Relaxed structures from a DFT study of an O vacancy near the interface of HfO2 on In-terminated InP(001)

They can include metastable forms and reference structures, such as a clean host or a free molecule. Learned potentials proposed many of the starting structures, and made any amorphous part.

A periodic cell (H4Hf80In96O181P80, charge +2), relaxed in HSE06:
441
Lattice="11.8136 11.8136 0 -11.8136 11.8136 0 -0.8021 0.7051 27.9106" pbc="T T T"
In 6.036 14.588 0.095
O 1.38 1.628 0.197
In -2.671 5.604 0.182
In 5.224 9.292 0.236
H 9.581 10.55 0.24
O 1.437 13.217 0.22
In -6.563 9.332 0.277
In -2.802 17.523 0.25
In -0.106 20.659 0.269
In -0.221 8.981 0.405
In -0.229 14.998 0.6
In -0.334 3.054 0.686
H -1.9 10.509 0.706
In -2.97 12.008 0.662
In 8.682 11.934 0.795
In 2.785 11.917 1.192
In -9.067 11.99 1.166
P -4.685 16.325 1.549
P 1.281 4.781 1.648
P 7.235 16.34 1.611
P 1.381 16.638 1.622
P 4.031 19.387 1.63
P -1.763 7.456 1.687
P 4.031 7.569 1.668
P -4.815 10.554 1.708
P -1.756 19.345 1.679
P 6.879 10.475 1.83
P 4.379 13.683 1.904
P -7.473 13.751 1.863
P 1.07 22.201 2
P 1.101 10.37 2.098
P -1.701 13.611 2.102
P 10.009 13.513 2.211
In 5.637 6.056 3.036
In 5.659 17.912 3.019
In -3.312 9.01 3.104
In 2.639 3.336 3.231
In -0.244 6.052 3.233
In 8.481 8.979 3.16
In 2.684 15.143 3.218
In -0.225 17.89 3.185
In -6.147 12.039 3.293
In -3.338 15.053 3.344
In 2.681 20.75 3.34
In 2.669 8.888 3.405
In 5.624 11.999 3.408
In 8.463 15.032 3.45
In 11.507 11.949 3.493
In -0.297 12.009 3.462
P -4.749 7.54 4.622
P 7.043 7.495 4.647
P 1.261 1.71 4.723
P 4.186 4.706 4.697
P -1.856 10.45 4.704
P 9.944 10.415 4.746
P -7.677 10.539 4.715
P 1.278 13.549 4.722
P -1.769 16.5 4.721
P 4.216 16.532 4.679
P -1.769 4.672 4.783
P 1.137 7.493 4.825
P 4.096 10.498 4.794
P -4.722 13.496 4.801
P 1.157 19.339 4.775
P 7.067 13.469 4.874
In -6.197 9.023 6.149
In -0.298 3.124 6.194
In -3.292 6.127 6.203
In 2.685 6.076 6.247
In -0.346 9.041 6.209
In 5.616 8.992 6.188
In -9.145 12.012 6.215
In -3.248 11.962 6.215
In 2.636 12.015 6.242
In -6.235 14.993 6.202
In -0.304 14.964 6.163
In 5.557 14.999 6.226
In -3.279 17.915 6.202
In 2.69 17.908 6.206
In -0.331 20.829 6.219
In 8.568 11.943 6.256
P 1.159 16.447 7.639
P 1.163 4.609 7.669
P -1.81 7.574 7.682
P 4.126 7.575 7.715
P -4.725 10.475 7.658
P 1.131 10.531 7.68
P 7.085 10.453 7.687
P -1.753 13.448 7.655
P 10.062 13.432 7.684
P -7.702 13.517 7.676
P 4.095 13.514 7.691
P -4.75 16.437 7.699
P 7.053 16.452 7.695
P -1.807 19.369 7.685
P 4.127 19.409 7.676
P 1.152 22.346 7.659
In -0.32 6.094 9.125
In -6.209 11.993 9.057
In 5.591 11.982 9.066
In -3.252 14.918 9.114
In 8.547 14.924 9.102
In 2.585 14.981 9.134
In -0.313 17.907 9.135
In 2.61 20.861 9.141
In 2.612 3.159 9.152
In 5.585 6.092 9.197
In -3.266 9.017 9.176
In 2.602 9.046 9.155
In -0.327 11.979 9.197
In 5.563 17.92 9.175
In -3.249 20.817 9.189
In -0.299 23.781 9.202
P -7.697 10.561 10.538
P -1.797 4.599 10.562
P -4.739 7.543 10.643
P 1.111 7.575 10.641
P 4.109 10.554 10.564
P -4.734 13.412 10.564
P 7.066 13.418 10.553
P -10.67 13.524 10.645
P 1.133 13.522 10.635
P -1.778 16.404 10.577
P 3.982 16.499 10.628
P 1.113 19.405 10.638
P 4.018 4.669 10.658
P -1.745 10.424 10.674
P -4.721 19.353 10.671
P -1.722 22.225 10.68
In -6.277 14.907 11.929
In 5.492 14.913 11.885
In -6.243 9.084 11.999
In 5.582 9.086 12.021
In -3.288 11.884 12.037
In 8.547 11.901 12.001
In -9.146 12.035 12.01
In 2.63 12.025 12.017
In -0.302 3.248 12.104
In -3.264 6.003 12.084
In -0.27 15.06 12.126
In -3.225 17.826 12.102
In 2.514 6.137 12.194
In 2.487 17.948 12.196
In -0.369 8.901 12.266
In -0.323 20.742 12.299
P -1.843 13.486 13.398
P 9.95 13.498 13.398
P -4.82 16.329 13.408
P 6.93 16.327 13.371
P -7.748 7.72 13.506
P 4.094 7.701 13.538
P 1.256 10.52 13.521
P -10.522 10.564 13.529
P -7.656 13.469 13.54
P 4.127 13.485 13.531
P -4.759 10.436 13.561
P 7.069 10.492 13.553
P 0.971 4.747 13.747
P -1.864 7.347 13.704
P -1.81 19.154 13.733
P 0.944 16.592 13.773
In -0.55 11.829 14.681
In 2.832 15.263 14.734
In 5.595 17.96 14.724
In -0.474 23.736 14.692
In -3.523 14.697 14.814
In 8.214 14.678 14.782
In -8.965 15.226 14.753
In -6.185 17.932 14.76
In 5.765 12.146 14.945
In 2.982 9.424 15.03
In -6.024 12.108 14.954
In -3.381 20.707 14.991
In -3.457 8.823 15.067
In -8.847 9.405 15.057
O -1.762 10.208 15.228
O -1.627 22.047 15.179
O 4.033 5.02 15.585
In -0.593 6.088 15.596
O 4 16.896 15.617
O -2.583 4.234 15.841
O -2.34 16.106 15.844
In -0.8 17.837 15.773
O -4.814 7.189 15.896
O -7.349 10.683 15.948
O 4.509 10.669 15.919
O -4.631 13.305 15.909
O -4.717 18.977 15.859
O 7.067 13.406 15.989
O -0.197 8.055 16.512
H 2.381 9.065 16.627
H 2.249 20.749 16.559
O -0.274 11.814 16.738
O -0.396 19.799 16.725
O -9.3 14.853 16.791
O 2.528 14.876 16.793
O -0.276 23.789 16.763
O 1.163 5.743 17.054
Hf -1.11 9.842 17.064
O 0.972 17.487 17.139
Hf -1.113 21.746 17.055
O -3.146 20.854 17.16
O -3.152 8.951 17.272
Hf 3.17 5.105 17.419
Hf 3.093 16.899 17.425
O -1.357 5.716 17.486
O 5.089 12.923 17.708
O -6.735 12.952 17.659
O -4.782 15.4 17.717
Hf -2.849 15.857 17.748
Hf -2.608 4.177 17.786
O 3.193 7.108 17.821
O -4.985 11.203 17.762
O 6.843 11.156 17.779
Hf -4.573 19.18 17.838
Hf -4.687 7.198 17.915
Hf 4.844 10.83 17.865
Hf -6.983 10.875 17.875
O -2.715 13.805 17.888
O -0.121 14.657 17.915
O -1.531 17.54 17.861
O 3.003 18.887 17.907
Hf 1.212 7.7 17.966
O 8.93 13.942 17.952
O -0.562 3.124 18.062
Hf -4.703 13.297 18.145
O -6.051 8.777 18.178
O 5.879 8.788 18.231
Hf 7.118 13.129 18.186
Hf 3.403 13.816 18.246
Hf 0.965 19.415 18.201
O -4.372 5.069 18.291
O 0.604 9.62 18.305
O 9.686 11.207 18.308
O 2.933 11.772 18.309
Hf -8.397 13.856 18.259
O -7.348 15.655 18.338
O 4.469 15.663 18.309
O 0.575 21.43 18.311
Hf -0.997 1.192 18.391
O -2.041 11.071 18.441
O -8.903 11.818 18.386
Hf -0.901 12.887 18.359
O -6.242 18.126 18.441
Hf 0.077 4.905 18.833
O -6.371 6.374 18.775
Hf 0.065 16.37 18.782
O -3.91 17.389 18.894
Hf -3.76 10.101 18.998
O 2.08 4.616 19.116
Hf 8.127 10.102 19.056
O 2.056 16.547 19.194
Hf 4.349 7.708 19.417
Hf -7.599 7.861 19.385
Hf -5.771 16.347 19.428
O -3.288 19.764 19.401
O 0.257 6.856 19.534
O -3.519 7.638 19.494
O 4.089 9.845 19.509
O -7.812 9.895 19.538
Hf 1.906 10.502 19.614
O 0.462 11.937 19.607
O -11.429 11.986 19.591
O -1.894 15.966 19.582
Hf -9.994 10.534 19.657
O 6.472 14.433 19.701
Hf 5.847 16.37 19.662
O -1.934 4.816 19.78
O -0.189 18.645 19.826
O 2.277 8.314 19.864
O -4.125 12.178 19.922
O 7.697 12.19 19.941
O -5.462 14.363 19.857
O 2.109 20.116 19.912
Hf -2.285 18.1 20.009
O 3.054 14.199 20.152
O -8.684 14.275 20.185
O -1.478 1.591 20.509
O 4.098 5.656 20.506
O -1.477 13.256 20.486
O -5.087 9.714 20.624
O 6.81 9.784 20.641
O -2.378 9.895 20.602
O -2.303 21.953 20.612
O 5.007 12.165 20.724
O 0.302 4.125 20.762
O -6.817 12.128 20.752
O 0.245 15.854 20.774
O 4.125 16.92 20.798
Hf -2.442 6.761 21.013
Hf 2.32 4.29 21.111
Hf -0.935 11.376 21.129
O 0.538 9.857 21.244
Hf 2.226 16.041 21.165
O 0.514 21.774 21.343
Hf -0.897 23.361 21.255
Hf -1.55 3.452 21.414
O -7.119 7.849 21.363
Hf 1.018 7.762 21.428
O 4.857 8.03 21.394
Hf 4.989 10.237 21.433
Hf -5.056 13.188 21.418
Hf 6.765 13.225 21.416
Hf -6.877 10.261 21.458
O -9.007 11.121 21.497
O 2.833 11.074 21.463
Hf -1.637 15.054 21.455
O -5.344 16.819 21.48
O 6.529 16.883 21.582
O -2.546 17.005 21.723
Hf 1.028 19.637 21.721
Hf -8.43 13.091 21.8
Hf 3.423 13.063 21.811
O -0.87 7.488 21.854
O -2.537 5.114 22.138
Hf -3.674 9.847 22.105
Hf 8.211 9.911 22.137
O -3.611 14.536 22.099
O 8.16 14.556 22.082
O 1.782 5.99 22.301
O 1.972 14.439 22.324
O -9.848 14.516 22.308
O 1.879 17.785 22.339
Hf -6.824 17.963 22.314
O -3.569 7.818 22.443
Hf 4.893 17.861 22.441
O 0.324 12.133 22.536
O -3.6 19.815 22.53
O -5.137 11.329 22.602
O 6.68 11.398 22.616
O -11.412 12.309 22.626
O -6.801 13.93 22.564
O 5.043 13.986 22.563
O -2.226 11.182 22.747
O 9.646 11.25 22.842
O -0.42 19.53 22.936
O 2.12 8.64 22.969
O 2.28 20.606 22.981
O -7.908 16.378 23.078
O -0.615 3.433 23.208
Hf 1.567 10.588 23.152
O -0.722 15.043 23.222
Hf -3.991 16.423 23.184
Hf -4.05 4.481 23.33
Hf -10.231 10.714 23.263
O -7.226 10.152 23.432
O 4.551 10.164 23.408
O 3.877 16.297 23.499
O 2.629 12.472 23.694
O -9.079 12.592 23.759
Hf 0.675 13.746 23.795
Hf 0.734 2.12 23.888
O -5.339 17.899 23.853
O -5.4 5.997 23.956
O 3.981 6.834 24.124
O -3.783 9.746 24.19
O -0.184 9.859 24.166
O 3.971 18.625 24.188
Hf 2.158 5.76 24.347
O 8.015 9.877 24.263
O -2.811 17.77 24.319
O -0.101 21.857 24.296
Hf -7.246 14.865 24.396
O -5.304 15.117 24.351
O -2.887 5.907 24.48
Hf 2.108 17.465 24.454
Hf -3.81 19.595 24.502
Hf -3.845 7.685 24.597
Hf -5.599 10.805 24.629
Hf 6.191 10.856 24.618
Hf 4.712 14.762 24.565
O 6.64 14.962 24.551
O -2.78 3.403 24.655
O 2.139 3.679 24.65
O 0.053 6.144 24.666
Hf -1.988 10.803 24.746
O -1.063 12.691 24.745
O -2.921 15.261 24.708
O 1.645 15.452 24.681
O -5.842 8.469 24.805
O 5.971 8.523 24.776
Hf -8.147 8.802 24.818
Hf 3.685 8.812 24.828
O 10.767 12.759 24.78
Hf -1.964 22.639 24.823
O 5.101 12.64 24.914
O 0.048 17.74 24.879
Hf -0.155 19.874 24.925
O -6.546 12.685 24.962
O 2.321 10.33 25.073
O -9.397 10.399 25.116
Hf -1.388 4.724 25.162
Hf -0.071 8.149 25.252
O -3.89 11.921 25.251
Hf -1.54 16.567 25.33
O 1.89 19.424 25.266
O 1.959 7.611 25.394
O -2.069 8.464 25.415
O 7.915 12.019 25.352
O -2.058 20.405 25.391
Hf -4.113 13.88 25.587
Hf 3.278 12.061 25.715
Hf -6.352 18.37 25.71
O -0.079 3.284 25.844
Hf -6.414 6.494 25.78
Hf -8.408 12.102 25.763
O 1.262 13.093 25.771
Hf 7.989 13.921 25.785
O -10.4 13.076 25.855
O -6.88 16.457 26.008
O -7.031 10.408 26.11
O 4.715 10.408 26.074
O 5.086 16.366 26.192
O -8.123 14.215 26.33
O 3.565 14.186 26.262
O -0.392 15.187 26.377
O -4.527 18.74 26.406
O -4.563 6.932 26.465
Hf -0.551 1.169 26.647
Hf 1.839 3.31 26.638
O 2.126 5.279 26.648
Hf 1.728 15.071 26.627
O 2.27 17.032 26.61
O -7.722 7.755 26.661
O 4.179 7.784 26.664
O -1.136 10.987 26.678
Hf -0.682 12.965 26.664
O -1.146 22.882 26.764
O -2.557 13.6 26.949
O -2.004 5.085 27.124
O 9.549 13.907 27.108
O 0.201 20.032 27.089
O 0.21 8.323 27.219
O -2.177 17.013 27.216
O -5.111 14.059 27.305
O 6.778 14.014 27.4
In 1.978 18.959 27.523
In 2.003 7.124 27.637
O -8.692 11.642 27.737
O 3.054 11.574 27.689
In -6.68 15.298 27.824

A periodic cell (H4Hf80In96O181P80, charge +1, net moment 1 μB), relaxed in HSE06:
441
Lattice="11.8136 11.8136 0 -11.8136 11.8136 0 -0.8021 0.7051 27.9106" pbc="T T T"
H -2.308 10.489 0.15
H 9.475 10.541 0.087
O 1.361 1.624 0.236
In -2.697 5.621 0.233
In -0.11 8.832 0.237
In 5.282 9.314 0.249
O 1.333 13.434 0.21
In -2.701 17.437 0.218
In -6.525 9.311 0.278
In -0.082 20.634 0.261
In -3.082 11.985 0.613
In 8.677 11.965 0.68
In -0.294 3.085 0.787
In -0.265 14.938 0.786
In 2.728 11.964 1.136
In -9.065 11.961 1.16
P -4.652 16.306 1.528
P 4.03 7.571 1.619
P 7.174 16.307 1.561
P 4.03 19.376 1.63
P 1.313 4.811 1.671
P -1.747 7.511 1.662
P 1.34 16.648 1.676
P -1.752 19.324 1.656
P 6.908 10.524 1.831
P -4.877 10.555 1.799
P -7.488 13.736 1.873
P 4.319 13.715 1.882
P 1.054 10.371 1.988
P 1.065 22.183 2.003
P -1.797 13.501 2.144
P 9.998 13.479 2.175
In 5.635 6.062 2.994
In 5.643 17.881 3.009
In -3.329 9.006 3.117
In 8.483 8.989 3.135
In 2.634 3.329 3.241
In -0.251 6.074 3.219
In 2.65 15.148 3.247
In -0.25 17.9 3.219
In 2.658 8.921 3.329
In 2.666 20.73 3.341
In -6.213 12.03 3.35
In 5.59 12.025 3.374
In -3.378 15.02 3.366
In 8.439 15.017 3.396
In -0.314 11.95 3.469
In 11.497 11.936 3.485
P -4.767 7.517 4.617
P 7.04 7.499 4.618
P 1.244 1.701 4.723
P -1.794 4.668 4.74
P 4.196 4.71 4.681
P -1.87 10.42 4.731
P 9.94 10.407 4.745
P 1.246 13.524 4.717
P -1.797 16.485 4.723
P 4.202 16.529 4.693
P 1.144 7.525 4.789
P -7.728 10.517 4.753
P 4.079 10.507 4.761
P -4.764 13.486 4.831
P 7.047 13.477 4.85
P 1.142 19.342 4.797
In -0.319 3.131 6.17
In -3.301 6.111 6.192
In 2.683 6.092 6.21
In -6.211 9.007 6.15
In -0.342 9.024 6.218
In 5.608 9.001 6.153
In -9.184 12.006 6.236
In -3.263 11.959 6.216
In 2.631 12.014 6.232
In 8.554 11.952 6.233
In -6.261 15 6.216
In -0.32 14.957 6.162
In 5.557 15.002 6.228
In -3.297 17.92 6.193
In 2.679 17.908 6.218
In -0.343 20.833 6.236
P 1.157 4.619 7.633
P 1.15 16.438 7.64
P -1.818 7.557 7.676
P 4.125 7.582 7.687
P -4.744 10.472 7.651
P 1.128 10.535 7.673
P 7.075 10.46 7.667
P -1.77 13.449 7.653
P 10.048 13.439 7.671
P -7.727 13.516 7.683
P 4.092 13.514 7.685
P -4.758 16.437 7.694
P 7.049 16.452 7.701
P -1.825 19.37 7.69
P 4.117 19.404 7.692
P 1.125 22.347 7.689
In 2.584 3.167 9.144
In -0.317 6.086 9.117
In 2.608 9.052 9.134
In -6.224 11.992 9.057
In 5.598 11.992 9.063
In -3.268 14.917 9.113
In 8.55 14.931 9.109
In 2.598 14.991 9.139
In -0.327 17.899 9.132
In 5.577 6.096 9.173
In -3.271 9.022 9.157
In -0.326 11.991 9.183
In 5.562 17.919 9.188
In -3.259 20.841 9.19
In 2.599 20.862 9.154
In -0.327 23.794 9.216
P -7.71 10.571 10.549
P 4.111 10.56 10.543
P -1.786 4.598 10.568
P 4.016 4.669 10.631
P -4.738 7.56 10.636
P 1.118 7.583 10.612
P -1.751 10.441 10.644
P -4.748 13.411 10.568
P 7.074 13.424 10.559
P 1.134 13.531 10.622
P -1.789 16.392 10.578
P -4.729 19.352 10.646
P 1.096 19.399 10.638
P 1.118 1.726 10.652
P 4.002 16.491 10.653
P -1.755 22.258 10.706
In -6.301 14.904 11.927
In 5.545 14.928 11.927
In -6.241 9.094 11.998
In 5.578 9.083 11.994
In -3.282 11.89 12.032
In -9.173 12.047 12.013
In 2.647 12.046 11.997
In -0.325 3.241 12.149
In -3.228 6.047 12.072
In 8.544 11.958 12.068
In -0.276 15.048 12.124
In -3.246 17.823 12.085
In 2.53 6.148 12.159
In -0.351 8.939 12.223
In 2.483 17.948 12.191
In -0.353 20.739 12.289
P -1.825 13.464 13.417
P -4.841 16.33 13.4
P 7.003 16.364 13.391
P -7.759 7.734 13.496
P 4.087 7.714 13.51
P 1.276 10.538 13.483
P 7.051 10.469 13.535
P -10.556 10.566 13.518
P 4.15 13.474 13.526
P 9.903 13.574 13.51
P -4.752 10.447 13.56
P -7.681 13.478 13.557
P 1.003 4.779 13.715
P -1.809 7.39 13.671
P -1.833 19.14 13.72
P 0.946 16.579 13.765
In -0.507 11.813 14.704
In 2.842 15.246 14.715
In -6.219 17.936 14.742
In 5.595 17.969 14.689
In -0.526 23.714 14.691
In -3.516 14.707 14.789
In -8.985 15.248 14.77
In -3.426 8.827 15.036
In -8.874 9.412 15.044
In 2.941 9.39 15.04
In -6.034 12.11 14.951
In 5.744 12.083 14.956
In 8.239 14.839 15.015
In -3.422 20.679 14.98
O -1.7 10.16 15.24
O -1.662 22.005 15.166
O 3.995 5.058 15.606
In -0.573 6.05 15.586
O 4.007 16.89 15.579
In -0.796 17.814 15.744
O -2.343 16.114 15.834
O -2.027 4.543 15.852
O -4.784 7.193 15.851
O -7.363 10.678 15.93
O -4.643 13.332 15.881
O -4.771 18.977 15.855
O 4.459 10.636 15.97
O 7.061 13.279 15.999
H 2.177 8.952 16.516
H 2.235 20.753 16.549
O -0.358 7.909 16.711
O -0.379 19.757 16.694
O -0.213 11.78 16.756
O -9.334 14.905 16.831
O 2.549 14.863 16.773
O -0.264 23.658 16.758
Hf -1.126 21.668 17.032
Hf -1.116 9.823 17.092
O 0.97 17.46 17.113
O -3.194 20.8 17.147
O 0.994 5.64 17.156
O -3.192 8.967 17.299
Hf 3.171 5.12 17.45
Hf 3.112 16.889 17.394
O -6.764 12.966 17.619
Hf -2.651 4.108 17.683
O -5.011 11.243 17.703
O 5.073 12.902 17.744
O -4.818 15.427 17.682
Hf -2.882 15.881 17.734
O 6.803 11.111 17.819
Hf -4.642 19.176 17.833
O -0.334 2.897 17.887
O 2.998 7.122 17.856
Hf -4.668 7.282 17.858
Hf 4.799 10.815 17.909
Hf -6.997 10.872 17.858
O -2.721 13.842 17.87
O 8.998 13.884 17.908
O -0.072 14.624 17.914
O -1.546 17.546 17.856
O 3.015 18.878 17.869
O -1.469 5.789 18.131
Hf 7.127 13.102 18.148
Hf -4.732 13.344 18.096
Hf 0.989 7.531 18.241
O -6.042 8.796 18.166
Hf -8.425 13.831 18.25
Hf 3.396 13.805 18.248
Hf 0.983 19.379 18.188
O -4.295 5.091 18.271
O 5.806 8.751 18.284
O -2.087 11.133 18.318
O 9.682 11.119 18.299
O 4.485 15.661 18.28
O -6.368 18.082 18.339
O 0.572 21.373 18.317
Hf -0.981 1.056 18.385
O 0.581 9.514 18.356
O -8.907 11.789 18.366
O 2.908 11.765 18.379
Hf -0.905 12.88 18.358
O -7.406 15.642 18.362
O -6.335 6.377 18.653
Hf 0.112 4.526 18.816
Hf 0.076 16.351 18.756
O -3.963 17.405 18.889
Hf -3.774 10.248 19.001
Hf 8.106 10.076 19.081
O 2.072 4.821 19.219
O 2.07 16.554 19.162
Hf 4.255 7.651 19.428
Hf -7.58 7.811 19.381
Hf -5.813 16.364 19.442
O -3.329 19.759 19.397
O -3.458 7.478 19.474
O 3.987 9.781 19.526
O -7.807 9.858 19.512
Hf -9.962 10.472 19.649
O -11.402 11.907 19.585
O 0.433 11.873 19.591
O 6.512 14.454 19.647
O -1.892 15.963 19.557
Hf 5.87 16.393 19.6
O -1.96 4.166 19.677
Hf 1.868 10.439 19.672
O -4.135 12.23 19.849
O -5.489 14.389 19.833
O -0.19 18.639 19.812
O 2.171 8.192 19.948
O 7.712 12.189 19.919
O 2.138 20.056 19.907
O -0.123 6.894 19.994
Hf -2.281 18.106 19.968
Hf -2.098 6.253 20.144
O -8.748 14.258 20.164
O 3.121 14.252 20.152
O -1.458 1.452 20.502
O 4.165 5.614 20.51
O -1.444 13.267 20.48
O -5.027 9.738 20.595
O -2.343 10.023 20.554
O -2.321 21.924 20.632
O 6.789 9.805 20.683
O -6.808 12.121 20.706
O 5.034 12.135 20.723
O 0.29 15.86 20.738
O 4.148 17.125 20.675
O 0.318 4.021 20.772
Hf 2.283 16.077 21.143
Hf 2.337 4.291 21.186
Hf -0.873 11.43 21.221
O -7.042 7.936 21.346
O 0.562 9.887 21.34
O 0.554 21.713 21.33
Hf -0.854 23.267 21.269
O 4.844 7.994 21.38
Hf -6.829 10.245 21.438
Hf 4.949 10.205 21.417
Hf -5.056 13.213 21.401
Hf 6.779 13.236 21.392
Hf -1.59 15.076 21.43
Hf -1.585 3.235 21.507
O -8.981 11.094 21.483
O 2.845 11.111 21.477
O -5.303 16.816 21.471
O 6.556 16.853 21.528
Hf 1.048 7.796 21.733
O -2.504 17.029 21.693
Hf 1.041 19.614 21.717
Hf -8.42 13.07 21.788
Hf 3.433 13.085 21.805
O -2.421 5.173 21.854
O -3.575 14.545 22.04
Hf -3.607 9.833 22.107
O 8.233 14.555 22.076
Hf 8.206 9.935 22.176
O -9.804 14.495 22.34
O 1.999 14.481 22.308
O 1.874 17.778 22.344
Hf -6.784 17.937 22.339
O 1.841 5.964 22.369
Hf 5.003 17.924 22.388
O -6.777 13.912 22.533
O 5.064 13.993 22.519
O -3.598 7.941 22.557
O -5.099 11.354 22.565
O 6.811 11.521 22.64
O 0.411 12.246 22.576
O -11.37 12.262 22.61
O -3.615 19.832 22.551
O -2.14 11.144 22.798
O 9.71 11.188 22.868
O -0.409 19.527 22.933
O -0.412 7.721 22.953
O 2.373 8.788 22.96
O 2.313 20.577 22.973
O -7.868 16.329 23.064
O -0.567 3.315 23.215
Hf -3.912 4.631 23.224
Hf 1.625 10.691 23.25
O -0.621 15.13 23.168
Hf -3.929 16.434 23.16
Hf -10.182 10.685 23.267
O 3.971 16.363 23.289
O -7.18 10.169 23.418
O 4.711 10.2 23.408
O 2.712 12.543 23.738
O -9.081 12.549 23.759
O -5.294 6.058 23.903
Hf -11.033 13.871 23.924
Hf 0.73 13.866 23.881
O -5.287 17.853 23.858
O 4.029 6.777 24.133
O 4.039 18.641 24.153
O -3.776 9.85 24.259
O 8.018 9.878 24.318
O -0.041 10.025 24.308
O -5.227 15.084 24.336
O -2.728 17.778 24.318
O -0.043 21.833 24.319
Hf 2.219 5.672 24.424
O -2.731 5.965 24.406
Hf -7.174 14.824 24.422
O 6.644 15.093 24.422
Hf 2.223 17.48 24.419
Hf -3.769 7.765 24.543
Hf 4.706 14.853 24.492
Hf -3.78 19.578 24.513
O -2.764 3.461 24.593
Hf -5.564 10.884 24.611
Hf 6.264 10.987 24.626
O -2.824 15.282 24.594
O 2.209 3.592 24.697
O -0.982 12.707 24.737
O 2.08 15.409 24.67
O -0.952 0.897 24.781
O 0.176 5.907 24.843
O 5.979 8.412 24.778
O -5.811 8.483 24.811
Hf -8.073 8.812 24.809
Hf 3.773 8.806 24.759
Hf -1.929 10.8 24.799
O 0.162 17.711 24.831
Hf -1.915 22.613 24.848
Hf -0.102 8.051 24.925
O -6.596 12.715 24.922
O 5.188 12.746 24.918
Hf -0.105 19.851 24.913
O -9.348 10.375 25.123
O 2.495 10.37 25.097
O 1.967 7.618 25.249
O -3.856 12.049 25.223
Hf -1.384 4.712 25.297
O 7.984 12.091 25.293
Hf -1.421 16.531 25.272
O 1.959 19.421 25.269
O -2.007 8.602 25.399
O -2.009 20.403 25.384
Hf -3.966 13.968 25.605
Hf -6.317 6.553 25.747
Hf 7.938 14.002 25.686
Hf -6.318 18.353 25.721
Hf -8.405 12.091 25.788
Hf 3.379 12.1 25.769
O -0.046 3.242 25.866
O -10.362 13.044 25.931
O 1.419 13.041 25.899
O -0.128 15.041 25.863
O -6.824 16.41 25.971
O -6.97 10.444 26.115
O 4.867 10.461 26.103
O 5.042 16.428 26.061
O -4.479 6.907 26.446
O -8.082 14.195 26.405
O 3.703 14.226 26.388
O -4.471 18.682 26.414
O 4.163 7.769 26.633
Hf -0.626 13.019 26.634
Hf 1.824 15.093 26.639
Hf -0.573 1.198 26.667
O 2.242 5.251 26.678
O -7.652 7.774 26.657
Hf -9.944 15.097 26.683
O 2.252 17.053 26.656
O -1.155 11.073 26.755
O -1.14 22.889 26.796
O -2.41 13.836 26.961
O 9.5 13.922 27.014
O 0.234 8.215 27.076
O 0.224 20.011 27.077
O -2.029 5.07 27.212
O -2.03 16.887 27.201
O -5.069 14.059 27.293
O 6.763 14.067 27.332
In 2.043 7.195 27.486
In 2.027 18.986 27.501
O 3.127 11.605 27.737
O -8.677 11.597 27.759
In -6.666 15.276 27.824
In 5.149 15.277 27.878
